Computed values

Crystal & Space group & System & Functional & Remark & Result \\
\hline
hafnium oxide & #137 & Liᵢ defect, μ_i = μ_i(pure element) for every species & r2SCAN with HSE06 band edges & a lower state may be missing; not checked against measurements & energy of defect formation with the Fermi level at the gap centre -0.51 eV; equilibrium charge state for a mid-gap Fermi level 1 e \\
GaAl7N8 & Cm & As on Ga's site, an ordered alloy & HSE06 & a further charge may be stable & highest stable charge state 2 e; q_min (lowest stable charge state) -2 e \\
SiH4 adsorbed on bare Si(100), with buckled dimers (p(2×2)) & - & coverage 0.85 per nm², intact & r2SCAN+rVV10 & at best metastable, as a reacted form is lower in r2SCAN+rVV10 & deformation energy of the substrate 0.08 eV; distortion energy of the adsorbate, E_dist,ads 0.11 eV; interaction term of the adsorption energy, with adsorbate and surface in their deformed geometries -0.62 eV; nonlocal dispersion contribution to the adsorption energy -0.19 eV; change in zero-point energy upon adsorption 0.03 eV; harmonic wavenumber of the highest-frequency adsorbate mode 2289 1/cm \\
FE BaTiO₃ (tetragonal, P4mm, (001) orientation) contacted on both sides by TiN(001) electrodes shorted together & - & 16 cation planes thick, ending in TiO2 below and BaO above, rock-salt TiN strained to fit the film, abrupt single-domain model, polarized toward the top interface & RPBE on r2SCAN+rVV10 geometries & the same calculation in HSE06 missed its lab check; the electrode is strained by up to 6.1%; carriers spilled into the film in r2SCAN+rVV10, so barriers and fields reflect a pinned band edge, not the interface & electron Schottky barrier height with polarization pointing away from the interface -0.04 eV; electron Schottky barrier height with polarization pointing toward the interface -0.22 eV; p-type SBH (polarization away from the interface) 1.94 eV; hole barrier height for polarization directed toward the interface 2.12 eV \\
hexagonal lanthanum oxide & - & Ge_La defect & r2SCAN with HSE06 band edges & this method missed its lab check on levels & zero-phonon line for hole capture in charge state -1 2.78 eV; Franck–Condon relaxation energy on hole trapping by the -1 charge state 1.14 eV; mean phonon energy of the q → q + 1 hole-capture transition with q = -1 49 meV; classical barrier height E_b for nonradiative h⁺ capture at q = -1 0.60 eV; spectral width of the emission at T = 300 K (h⁺ capture, initial q = -1) 0.65 eV \\
bare Co(0001) & - & reaction C4H9S* → C4H8 + SH* at a full inhibitor layer of butanethiol (bound by BuSH → C4H9S* + ½ H2; 6.1 per nm²), 1.47 nm² cell & r2SCAN+rVV10 & - & length of the H-S bond created by the reaction, measured in the product 1.39 Å \\
amorphous indium gallium zinc oxide with an atomic ratio of In:Ga:Zn = 4:2:3 & - & Zn atom (bonded to 5 O; 2.55 Å from the defect) at interstitial H (charge -1; as a hydroxyl; nearest metals Zn at 2.3 Å, Zn at 2.5 Å, Zn at 2.7 Å, In at 2.7 Å and In at 2.8 Å) & HSE06 on r2SCAN geometries & such values missed their lab check; a learned potential made the glass; it may ionize in a larger cell; metals trap two of the electrons, and in HSE06 such forms are almost never as stable as charge +1 & C_Q (e²qQ/h) of ⁶⁷Zn 38.5 MHz \\
rhombohedral lithium niobate & #161 & Ga_Nb defect & HSE06 & - & r_min(Ga–O), charge state q = +4 1.86 Å; off-center distance of the Ga dopant, charge state +4 2.32 Å; r_min(Ga–O), charge state q = +3 1.78 Å; off-center distance of the Ga dopant, charge state +3 1.00 Å; r_min(Ga–O), charge state q = +2 1.80 Å; off-center distance of the Ga dopant, charge state +2 0.73 Å \\
beta-Si3N4 & P63/m & interstitial Ti, net spin 2 μB at charge 0 and 1 μB at charge -1, in a metastable form at charge 0 & HSE06 & one charge is never the lowest (negative U) & charge-state transition level (-/0) referenced to the VBM 3.67 eV; charge-state transition level (-/0) under the CBM 2.10 eV \\
elementary step *SiCl₃OC(CH₃)(CHC(CH₃)(O)) → *acac + *SiCl₃ over IrSi(011) (Si-terminated, cell with b < a < c) & - & acac: acetylacetonate & rev-vdW-DF2 & - & breaking O-Si bond distance at the TS 1.78 Å; magnitude of the imaginary frequency at the transition state in the rigid-slab approximation 109 1/cm; q_ads(TS), net Bader charge -0.84 e; change in forward activation energy on including zero-point energy -0.09 eV \\
the gas-phase dissociative electron attachment e⁻ + FeH2(CO)4 → FeH(CO)4 + H⁻ & - & - & B2GP-PLYP-D3(BJ)//ωB97X-D3(BJ) & not checked against measurements & 0 K thermochemical limit for the reaction 2.17 eV \\
the gas-phase dissociation SeCl4⁺ (in loosely held pieces) → SeCl3 + Cl⁺ & - & - & ωB97M-V//ωB97X-D3(BJ) & not checked against measurements & dissociation energy D_0 5.19 eV \\
second intermediate in the aqueous cleavage of the Al-O bond of Al(OH)2(H2O)-OAl(OH)2(H2O) (a cluster model of Al2O3) by H2O2 (keeping its O-O bond) & - & 3 further explicit waters, etchant at 1 mol/L, a path on which the metal first binds the new group; at this point: with the bond whole and a new group other than water on the metal & ωB97M-V/SMD//B3LYP-D4 & - & Wiberg bond order (WBO) of the aluminum–oxygen bond to the leaving group 0.39; IAO charge on the central Al atom 1.50 e; IAO-derived partial atomic charge on the O being displaced -0.89 e \\
bond-breaking step that turns adsorbed CH₃CHCHC into adsorbed CH₂CHCHC plus hydrogen adatom on Co/Si-terminated CoSi(100) & - & - & harmonic transition-state theory on RPBE//rev-vdW-DF2 & - & lg(k_fwd/s⁻¹) at 200 °C 0.4; lg(k_fwd/s⁻¹) at 300 °C 2.5; lg(k_fwd/s⁻¹) at 400 °C 4.0; log10 of the reverse rate constant in s⁻¹ at 300 °C, per site at unit coverages 6.9 \\
first transition state in the aqueous cleavage of the Si-H bond of Si(GeH3)2(OH)-H (a cluster model of SiGe) by HF & - & 3 further explicit waters, etchant at 1 mol/L, associative path; at this point: Si-F forms and 2 H transfers & B3LYP-D4/C-PCM & - & length of the Si–H bond to the leaving group 1.481 Å; magnitude of the imaginary wavenumber 537 1/cm; internuclear distance of the nascent Si–F bond 2.001 Å; angle θ between the incipient bond and the bond to the leaving group (LG) 82 deg \\
clean TiN(100) & - & full inhibitor layer of chlorotrimethylsilane (bound by SiMe3Cl → SiC3H9* + Cl*), lateral cell area 1.78 nm², 2.2 molecules per square nanometre & rev-vdW-DF2//r2SCAN+rVV10 & r2SCAN+rVV10 missed its lab check on layers' densities and losses; its electronic state is in doubt & average reaction energy per molecule -0.50 eV; reaction energy for returning the most weakly bound molecule to the layer -0.31 eV \\
hydrogenation of the surface acac ligand to Hacac* by NH₃*, leaving NH₂*, on Ru(101̄5) & - & Hacac: acetylacetone (enol), acac: acetylacetonate & optB88-vdW//rev-vdW-DF2 & not checked against measurements & surface reaction energy ΔE, each adsorbate in its own cell 0.06 eV \\
cluster of 3 Nb atoms on a 1L h-BN sheet & - & lowest-energy geometry found, no chemical reaction with the support & rev-vdW-DF2 & the same calculation in r2SCAN+rVV10 missed its lab check & energy released per atom when isolated adatoms aggregate into the cluster (positive if exothermic) 3.17 eV; binding energy of one atom to the rest of the adsorbed cluster, relative to an isolated adatom (positive if bound) 5.16 eV; E_f/atom, referenced to the bulk metal 3.13 eV \\
c-indium oxide & - & N_O-Fᵢ, charge -1, spin 1/2, about C1 symmetry, nucleus: F with 4 In at 2.22 to 2.41 Å and 4 O at 2.44 to 2.53 Å, part of the defect, 4.14 Å from the atom with the most spin & HSE06 & a lower, rearranged state exists; in a test radical the isotropic part was over 25% off the all-electron value & ¹⁹F principal hyperfine coupling constant (smallest in magnitude) -3.21 MHz; ¹⁹F principal hyperfine coupling constant (intermediate in magnitude) -4.94 MHz; ¹⁹F principal hyperfine coupling constant (largest in magnitude) -5.29 MHz; core-polarization contribution to the isotropic ¹⁹F hyperfine constant 1.00 MHz \\
gaseous Ir(cod)Cp & - & 10 Pa in 100 Pa of N2, cod: 1,5-cyclooctadiene & unimolecular rate theory on ωB97M-V//PBE0-D3(BJ) & this method missed its lab check on main-group rates; faster routes may be missing & common logarithm of the upper bound to the total one-step unimolecular thermal decomposition rate in s⁻¹ at 100 °C -36.4; common logarithm of the upper bound to the total one-step unimolecular thermal decomposition rate in s⁻¹ at 200 °C -25.0; common logarithm of the upper bound to the total one-step unimolecular thermal decomposition rate in s⁻¹ at 300 °C -17.6; common logarithm of the upper bound to the total one-step unimolecular thermal decomposition rate in s⁻¹ at 400 °C -12.3; lower-limit temperature for total one-step unimolecular decomposition at 0.01 s⁻¹ 750 °C \\
heavily tungsten-doped SnO₂ (P42/mnm) with 2.08% tin-site substitution (5.7×10²⁰ cm⁻³) & - & periodic neutral impurities, r2SCAN lattice of the undoped host, spin-orbit coupling neglected & TASK on r2SCAN geometries & not checked against measurements; dopant states pin the Fermi level, so the carrier count is an estimate & mean energy of the lowest majority-spin W d level in the conduction band (above the valence band edge) 3.42 eV; bottom of the lowest majority-spin W d level in the conduction band (above the valence band edge) 3.42 eV; top of the lowest majority-spin W d level in the conduction band (above the valence band edge) 3.43 eV; occupancy of the lowest majority-spin W d level in the conduction band 7.0 %; share on W of the lowest majority-spin W d level in the conduction band 70 % \\
hydrogenated amorphous silicon (a-Si:H) containing 10% hydrogen (H₁₂Si₁₀₈ supercell) & - & reaction Si-Si + H2O → Si-OH + H-Si of one molecule with one Si-Si bond, lowest-lying among such bonds considered & r2SCAN+rVV10 & barely checked against measurements; a learned potential made the glass; some cells of the glass have a lower form; probably about 0.2 eV too low, to judge by coupled cluster on molecules & transition-state energy relative to the gas-phase molecule and pristine glass 0.61 eV \\
gas-phase dissociative ionization e⁻ + ZnCl(iPr-amd) → Zn(iPr-amd)⁺ + Cl + 2 e⁻ & - & iPr-amd: N,N'-diisopropylacetamidinato & ωB97M-V//ωB97X-D3(BJ) & not checked against measurements & 0 K thermochemical limit for the reaction 11.09 eV \\
zinc-blende BP & F-43m & Sb on B's site, charge +2, no free-carrier scattering & PBEsol (partly with r2SCAN force constants) + T-matrix and Boltzmann transport & the same calculation in r2SCAN missed its lab check on dopants that give free carriers; from a small supercell, whose images affect the defect strongly & defect density required to reduce the lattice thermal conductivity by 10% at 300 K 9.9e+17 cm⁻³; defect density required to reduce the lattice thermal conductivity by 50% at 300 K 2.5e+19 cm⁻³ \\
aqueous reaction H3PO4 + H8O6Si4 (SMILES O[Si]1(O)O[SiH2]O[SiH2]O[SiH2]O1) → Si(OH)2(OP(O)(OH)2)(OSiH2OSiH2OSiH2OH) & - & 1 mol dm⁻³ in pure water, undissociated forms, no explicit solvent & ωB97M-V/C-PCM//B3LYP-D4 & checked against only a few measurements & free-energy change ΔG from reactants to products at 25 °C 27.1 kJ mol⁻¹ \\
OH adsorbed on bare Ir(111) & - & coverage 0.98 per nm², intact & r2SCAN+rVV10 & - & deformation energy of the substrate 0.14 eV; distortion energy of the adsorbate, E_dist,ads 0.00 eV; interaction term of the adsorption energy, with adsorbate and surface in their deformed geometries -2.85 eV; nonlocal dispersion contribution to the adsorption energy -0.15 eV; change in zero-point energy upon adsorption 0.14 eV; harmonic wavenumber of the highest-frequency adsorbate mode 3664 1/cm \\
gas-phase dissociative electron attachment e⁻ + YCl3(OMe2) → YCl2(OMe2) + Cl⁻ & - & - & PBE0-D3(BJ)//ωB97X-D3(BJ) & not checked against measurements & 0 K thermochemical limit for the reaction 2.03 eV \\
amorphous indium gallium zinc oxide with an atomic ratio of In:Ga:Zn = 5:1:3 & - & In atom (with a share of the trapped electrons; neighbours O at 2.15, 2.16, 2.35 and 2.35 Å; nearest metal Zn at 2.96 Å; 1.63 Å from the defect) at an O vacancy holding one H (charge -1; as H on metal; the missing O was bonded to 1 Ga and 2 Zn; nearest metals In at 1.6 Å, In at 1.8 Å, Zn at 1.9 Å, Zn at 3.5 Å and In at 3.6 Å) & HSE06 on r2SCAN geometries & such values missed their lab check, which had only other elements; a learned potential made the glass; it may ionize in a larger cell; metals trap two of the electrons, and in HSE06 such forms are almost never as stable as charge +1 & ¹¹⁵In quadrupole coupling C_Q (eQV_zz/h) 166 MHz; EFG asymmetry parameter η 0.40 \\
CaPtSn & #62 & at the r2SCAN equilibrium geometry, lattice constants ordered b < a < c & PBEsol & - & average Fermi velocity 5.86 ×10⁵ m/s \\
amorphous indium gallium zinc oxide with an atomic ratio of In:Ga:Zn = 3:1:1 & - & O atom (bonded to 3 In and 1 Zn; 2.91 Å from the defect) at an O vacancy (charge 0; the missing O was bonded to 4 In; nearest metals In at 1.9 Å, In at 2.0 Å, In at 2.6 Å, In at 2.6 Å and In at 3.6 Å) & r2SCAN & such values missed their lab check; a learned potential made the glass & ¹⁷O QCC (C_Q) 1.31 MHz; EFG asymmetry parameter η 0.81 \\
HCOO adsorbed on Rh(111) & - & - & optB88-vdW//rev-vdW-DF2 & the same calculation in rev-vdW-DF2 missed its lab check & formation energy referenced to gas-phase H₂O, CH₄ and H₂ 0.98 eV \\
interstitial hydrogen beneath the stepped Mo(321) surface & - & weakest-bound H at 10.8 atoms/nm² (6/cell), most stable subsurface site at depth ≤ 2.15 Å, others still adsorbed & RPBE on rescaled rev-vdW-DF2 geometries & the same calculation in rev-vdW-DF2 missed its lab check on pure metals & ΔE relative to on-surface H 1.04 eV \\